Calculated properties

Compound	Case	Method	Remark	Result
Ga-Zn-O in the amorphous phase (Ga:Zn at. ratio 5:1)	O atom (bonded to 2 Ga and 1 Zn; 3.14 Å from the defect) at interstitial H (charge +1; as a hydroxyl; nearest metals Ga at 2.4 Å, Ga at 2.4 Å, Ga at 2.8 Å, Zn at 2.9 Å and Ga at 3.0 Å)	HSE06 on r²SCAN geometries	such values missed their lab check; a learned potential made the glass	quadrupole coupling C_Q of ¹⁷O 5.65 MHz
In-Zn-O in the amorphous phase (In:Zn at. ratio 5:1)	O atom (bonded to 4 In at 2.11 to 2.46 Å), defect-free quenched configuration #4	r2SCAN meta-GGA	such values missed their lab check; a learned potential made the glass	quadrupole coupling C_Q of ¹⁷O 3.41 MHz; field-gradient asymmetry η 0.38
In-Ga-O in the amorphous phase (In:Ga at. ratio 2:1)	O atom (bonded to 3 In; 2.56 Å from the defect) at an O vacancy holding one H (charge +1; as H on metal; the missing O was bonded to 4 In; nearest metals In at 2.0 Å, In at 2.2 Å, In at 2.3 Å, In at 2.6 Å and In at 3.6 Å)	HSE06 on r²SCAN geometries	such values missed their lab check; a learned potential made the glass	quadrupole coupling C_Q of ¹⁷O 5.82 MHz
amorphous 2:3:1 indium-gallium-zinc oxide	O atom (bonded to 1 In and 2 Ga; 2.82 Å from the defect) at interstitial H (charge +1; as a hydroxyl; nearest metals Ga at 2.5 Å, Ga at 2.6 Å, Ga at 2.6 Å, Zn at 2.7 Å and In at 2.8 Å)	LAK on r²SCAN geometries	such values missed their lab check; a learned potential made the glass	quadrupole coupling C_Q of ¹⁷O 5.47 MHz
In-Zn-O in the amorphous phase (In:Zn at. ratio 2:1)	O atom (bonded to 4 In at 2.14 to 2.26 Å), defect-free quenched configuration #8	r2SCAN meta-GGA	such values missed their lab check; a learned potential made the glass	quadrupole coupling C_Q of ¹⁷O 1.63 MHz; field-gradient asymmetry η 0.42
In-Ga-O in the amorphous phase (In:Ga at. ratio 1:5)	O atom (bonded to 1 In and 2 Ga; 2.69 Å from the defect) at an O vacancy with one H 3.0 Å away (charge -1; as H on metal; the missing O was bonded to 3 Ga; the metals nearest to the vacant site are Ga at 1.4 Å, Ga at 1.7 Å, Ga at 2.2 Å, Ga at 3.5 Å and Ga at 3.5 Å)	LAK on r²SCAN geometries	such values missed their lab check; a learned potential made the glass; metals trap two of the electrons, and in HSE06 such forms are almost never as stable as charge +1; includes a lasting rearrangement of the glass	quadrupole coupling C_Q of ¹⁷O 5.56 MHz
amorphous In-Ga-Zn oxide (In:Ga:Zn = 1:4:1)	O atom (bonded to 2 Ga and 1 Zn; 2.83 Å from the defect) at an O vacancy (charge 0; the missing O was bonded to 2 Ga and 1 Zn; nearest metals Ga at 1.5 Å, Ga at 1.6 Å, Zn at 2.2 Å, Zn at 3.6 Å and Zn at 3.6 Å)	r2SCAN meta-GGA	such values missed their lab check; a learned potential made the glass	quadrupole coupling C_Q of ¹⁷O 4.66 MHz; field-gradient asymmetry η 0.40
amorphous In-Ga oxide (In:Ga = 1:1)	O atom (bonded to 1 In and 2 Ga; 2.08 Å from the defect) at an O vacancy holding two H (charge +2; as one H on metal and a hydroxyl; the missing O was bonded to 2 In and 1 Ga; nearest metals Ga at 1.8 Å, In at 2.3 Å, In at 2.9 Å, In at 3.7 Å and Ga at 3.7 Å)	HSE06 on r²SCAN geometries	such values missed their lab check; a learned potential made the glass; the sign means little, as η is near 1	quadrupole coupling C_Q of ¹⁷O 3.67 MHz
amorphous 1:3:6 indium-gallium-zinc oxide	O atom (bonded to 4 Zn; 3.81 Å from the defect) at an O vacancy (charge 0; the missing O was bonded to 1 Ga and 3 Zn; nearest metals Zn at 1.5 Å, Ga at 2.2 Å, Zn at 2.4 Å, Zn at 2.6 Å and Ga at 3.1 Å)	LAK on r²SCAN geometries	such values missed their lab check; a learned potential made the glass; it may ionize in a larger cell	quadrupole coupling C_Q of ¹⁷O 2.11 MHz
amorphous In-Zn oxide (In:Zn = 1:2)	O atom (bonded to 4 Zn; 2.92 Å from the defect) at interstitial H (charge -1; as H on metal; nearest metals Zn at 1.6 Å, In at 2.2 Å, Zn at 2.4 Å, In at 3.1 Å and Zn at 3.1 Å)	r2SCAN meta-GGA	such values missed their lab check; a learned potential made the glass; usually not the lowest form at this charge	quadrupole coupling C_Q of ¹⁷O -1.57 MHz; field-gradient asymmetry η 0.77
amorphous 4:1:1 indium-gallium-zinc oxide	O atom (bonded to 1 In, 1 Ga and 1 Zn; 3.29 Å from the defect) at an O vacancy holding two H (charge +2; as one H on metal and a hydroxyl; the missing O was bonded to 3 In and 1 Zn; nearest metals In at 2.1 Å, In at 2.3 Å, Zn at 2.3 Å, In at 2.6 Å and Ga at 3.3 Å)	HSE06 on r²SCAN geometries	such values missed their lab check; a learned potential made the glass	quadrupole coupling C_Q of ¹⁷O 6.13 MHz
amorphous 3:2:1 indium-gallium-zinc oxide	O atom (bonded to 4 In at 2.05 to 2.39 Å), defect-free quenched configuration #7	r2SCAN meta-GGA	such values missed their lab check; a learned potential made the glass	quadrupole coupling C_Q of ¹⁷O -2.95 MHz; field-gradient asymmetry η 0.44
amorphous Ga-Zn oxide (Ga:Zn = 2:1)	O atom (bonded to 3 Ga and 1 Zn at 1.84 to 2.37 Å), defect-free, quenched sample 3	r2SCAN meta-GGA	such values missed their lab check; a learned potential made the glass	quadrupole coupling C_Q of ¹⁷O 5.02 MHz; field-gradient asymmetry η 0.54
non-crystalline Ga₂O₃	O atom (bonded to 3 Ga at 1.82 to 2.19 Å), defect-free quenched configuration #6	r2SCAN meta-GGA	such values missed their lab check; a learned potential made the glass; the sign means little, as η is near 1	quadrupole coupling C_Q of ¹⁷O 4.72 MHz; field-gradient asymmetry η 0.92
amorphous In-Ga-Zn oxide (In:Ga:Zn = 1:1:2)	O atom (bonded to 1 Ga and 3 Zn; 3.01 Å from the defect) at an O vacancy holding two H (charge +2; as one H on metal and a hydroxyl; the missing O was bonded to 1 In, 1 Ga and 2 Zn; nearest metals Zn at 2.0 Å, Zn at 2.0 Å, In at 2.2 Å, Ga at 2.4 Å and Zn at 3.4 Å)	LAK on r²SCAN geometries	such values missed their lab check; a learned potential made the glass	quadrupole coupling C_Q of ¹⁷O 3.28 MHz
In-Zn-O in the amorphous phase (In:Zn at. ratio 1:3)	O atom (bonded to 4 Zn; 2.69 Å from the defect) at an O vacancy holding two H (charge 0; as two H on metals; the missing O was bonded to 4 Zn; nearest metals Zn at 1.7 Å, Zn at 2.0 Å, Zn at 2.5 Å, Zn at 3.1 Å and Zn at 3.4 Å)	LAK on r²SCAN geometries	such values missed their lab check; a learned potential made the glass; includes a lasting rearrangement of the glass	quadrupole coupling C_Q of ¹⁷O -2.90 MHz
Ga-Zn-O in the amorphous phase (Ga:Zn at. ratio 1:5)	O atom (bonded to 4 Zn at 1.91 to 2.08 Å), defect-free quenched configuration #3	r2SCAN meta-GGA	such values missed their lab check; a learned potential made the glass	quadrupole coupling C_Q of ¹⁷O -2.66 MHz; field-gradient asymmetry η 0.58
amorphous Ga-Zn oxide (Ga:Zn = 1:2)	O atom (bonded to 2 Ga and 1 Zn; 2.75 Å from the defect) at an O vacancy holding two H (charge 0; as two H on metals; the missing O was bonded to 4 Zn; nearest metals Zn at 1.6 Å, Zn at 1.8 Å, Zn at 2.3 Å, Zn at 2.6 Å and Zn at 3.4 Å)	HSE06 on r²SCAN geometries	such values missed their lab check; a learned potential made the glass; the sign means little, as η is near 1	quadrupole coupling C_Q of ¹⁷O 5.23 MHz
amorphous In-Ga-Zn oxide (In:Ga:Zn = 3:1:1)	O atom (bonded to 4 In; 3.99 Å from the defect) at an O vacancy holding one H (charge +1; as H on metal; the missing O was bonded to 2 In and 1 Ga; nearest metals Ga at 1.8 Å, In at 2.1 Å, In at 2.6 Å, In at 3.2 Å and In at 3.7 Å)	r2SCAN meta-GGA	such values missed their lab check; a learned potential made the glass	quadrupole coupling C_Q of ¹⁷O 2.91 MHz; field-gradient asymmetry η 0.50
amorphous In-Zn oxide (In:Zn = 1:5)	O atom (bonded to 4 Zn at 1.92 to 2.01 Å), defect-free, quenched sample 5	HSE06 on r²SCAN geometries	such values missed their lab check; a learned potential made the glass	quadrupole coupling C_Q of ¹⁷O 2.00 MHz
amorphous 2:1:3 indium-gallium-zinc oxide	O atom (bonded to 4 In; 3.85 Å from the defect) at an O vacancy holding one H (charge +1; as H on metal; the missing O was bonded to 3 In and 1 Zn; nearest metals In at 2.0 Å, Zn at 2.3 Å, In at 2.4 Å, In at 2.5 Å and Zn at 2.8 Å)	LAK on r²SCAN geometries	such values missed their lab check; a learned potential made the glass	quadrupole coupling C_Q of ¹⁷O -2.34 MHz
amorphous In-Ga oxide (In:Ga = 3:1)	O atom (bonded to 3 In and 1 Ga at 2.02 to 2.60 Å), defect-free, quenched sample 7	HSE06 on r²SCAN geometries	such values missed their lab check; a learned potential made the glass	quadrupole coupling C_Q of ¹⁷O 3.62 MHz
amorphous In-Ga oxide (In:Ga = 1:2)	O atom (bonded to 1 In and 2 Ga at 1.90 to 2.10 Å), defect-free, quenched sample 4	r2SCAN meta-GGA	such values missed their lab check; a learned potential made the glass	quadrupole coupling C_Q of ¹⁷O 5.33 MHz; field-gradient asymmetry η 0.72
amorphous 5:1:6 indium-gallium-zinc oxide	O atom (bonded to 2 In and 1 Ga; 2.47 Å from the defect) at an O vacancy with one H 2.5 Å away (charge -1; as H on metal; the missing O was bonded to 3 In; the metals nearest to the vacant site are In at 1.9 Å, In at 2.2 Å, In at 2.4 Å, In at 2.5 Å and Ga at 3.6 Å)	r2SCAN meta-GGA	such values missed their lab check; a learned potential made the glass; it may ionize in a larger cell; metals trap two of the electrons, and in HSE06 such forms are almost never as stable as charge +1; includes a lasting rearrangement of the glass	quadrupole coupling C_Q of ¹⁷O 5.18 MHz; field-gradient asymmetry η 0.37
amorphous 2:1:1 indium-gallium-zinc oxide	O atom (bonded to 2 In and 1 Ga; 3.52 Å from the defect) at an O vacancy (charge +2; the missing O was bonded to 2 Ga and 1 Zn; nearest metals Ga at 1.8 Å, Zn at 1.9 Å, Ga at 2.7 Å, Ga at 2.7 Å and Ga at 3.4 Å)	r2SCAN meta-GGA	such values missed their lab check; a learned potential made the glass	quadrupole coupling C_Q of ¹⁷O -4.01 MHz; field-gradient asymmetry η 0.76